Calculated properties

Within HSE06, the (10-10) surface plane of trigonal MgPb2Se3 [P-3m1, #164] (10.8 Å film) is found to have a computed electronic band gap of 1.18 eV.

The (010) surface plane of orthorhombic Cs2PdSb2 [Cmcm, #63] (7.5 Å film) was studied in GGA-PBEsol, where its electron affinity equals 1.61 eV.

Within MACE-MPA-0 (machine-learned potential), Y11ScPd2Ni2 [P1] (middle pair) is found to have a pair interaction energy (negative = attractive) of -0.146 eV.

Within r²SCAN, the (11-20) surface plane of rhombohedral MgSc2Au4In [R-3m, #166] (11.7 Å film) is found to have a mean distance to the closest neighbouring atom of 2.816 Å, a height difference between the highest and lowest nuclei in the film of 9.678 Å and a shortest interatomic distance d_min of 2.760 Å.

Within rev-vdW-DF2, the (110) surface of MgPtIn [I4mm] (14.7 Å film) is found to have a computed electronic band gap of 0.00 eV.

Within PBEsol+DMFT, a slab model of the (0001) surface of Rh2Co (about 13 Å thick ({111} on the underlying cubic axes), with Ag for the outermost Rh) is found to have a largest local d moment surviving at long times in the paramagnet of 0.936 Bohr magnetons, a largest instantaneous d-electron local moment of 1.673 Bohr magnetons and a mass enhancement m*/m of 1.992.

A neutral indium vacancy (next to 4 In and 1 Te) in orthorhombic In5Bi2Te [Fmm2, #42] (32-atom cell, from the pure elements) was studied in GGA-PBEsol, where its energy of formation equals 0.38 eV.

Within GGA-PBEsol, MnFePt3Ni3 [Pmmm] is found to have a net magnetization of 1.18 μB/atom.

Within HSE06, the (11-20) surface plane of rhombohedral InAl3BAs5 [R3m, #160] (5.9 Å film) is found to have an ionisation energy of 5.02 eV.

Within r²SCAN, the (100) surface plane of orthorhombic HgZn4S3Se2 [Imm2, #44] (3.9 Å film) is found to have a specific surface energy of 0.34 J/m^2.

The (10-11) surface plane of rhombohedral RhCo2Al4 [R-3m, #166] (10.4 Å film) was studied in r²SCAN, where its net magnetization equals 0.16 μB/atom.

Within r²SCAN, Zr substituting for Ti in L12 TiPt3 [Pm-3m] (1 in 8) is found to have a substitution energy E_sub of -0.64 eV.

An iridium-on-platinum substitution in monoclinic PtPdF5 [C2/c, #15] (1 in 4) was studied in GGA-PBEsol (remark: doubtful: the cells may be in different spin or electronic states, so their differences needn't come from the stated change), where its DOS near E_F (about ±0.4 eV) equals 0.414 states/eV per atom.

Within PET-OMat-S (machine-learned potential), a neutral aluminum antisite on the manganese site in tetragonal FeMnAl2 [P4/mmm, #123] (32-atom cell, from the pure elements) is found to have an energy of formation of 0.69 eV.

Within r2SCAN+SOC, a carbon-on-phosphorus substitution in orthorhombic CuPS [Pnma, #62] (1 in 8) (remark: doubtful: it includes the strain energy of another functional's geometry) is found to have a substitution energy E_sub of 2.33 eV.

tetragonal Cs2PtF4Cl2 [I4/mmm, #139] was studied in HSE06, where its a-axis lattice constant equals 7.111 Å, its lattice parameter c equals 8.691 Å, its D_calc equals 4.592 g/cm3, its mean distance to the closest neighbouring atom equals 2.345 Å and its average Cl nearest-neighbor distance equals 2.302 Å.

Within PET-OMat-S (machine-learned potential), trigonal CoAl5 [P-3m1, #164] is found to have a volume of 15.0 Å^3/atom.

monoclinic CuHg2BSe4 [C2, #5] was studied in r²SCAN, where its volume equals 22.5 Å^3/atom.

An ultrathin sheet of rhombohedral MgSnSi2O6 [R3, #146] (3 layers) was studied in r2SCAN+D3(BJ), where its cleavage energy E_cl equals 0.43 J/m^2.

Within HISS, the (001) surface plane of cubic Ti3Zn2N [P4132, #213] (10.1 Å film) is found to have a computed electronic band gap of 0.00 eV.

gupeiite (triiron silicide) was studied in PBEsol+DMFT, where its largest local d moment surviving at long times in the paramagnet equals 2.302 Bohr magnetons and its largest instantaneous d-electron local moment equals 2.579 Bohr magnetons.

Within HSE06, Sn substituting for Al (next to 6 Al, 3 Ta and 3 Ti) in Ti3Ta2Al2C3 [R3m] (1 in 8) is found to have a DOS near E_F (about ±0.4 eV) of 0.262 states/eV per atom.

Within r²SCAN, orthorhombic Mg2Rh [Cmcm, #63] is found to have a DOS near E_F (about ±0.2 eV) of 0.271 states/eV per atom.

The (001) surface plane of monoclinic EuSnF7 [P21, #4] (8.1 Å film) was studied in SevenNet-l3i5 (machine-learned potential), where its specific surface energy equals 0.28 J/m^2.